Simulation summary

crystal, space group, case, observed, functional, computed band gap [eV]
cubic Cs3Sb, Fm-3m, -3% strain applied along the [110] axis, "unstrained Cs3Sb (DO3, Fm-3m): band gap 1.6 eV", DFT-r2SCAN, 1.10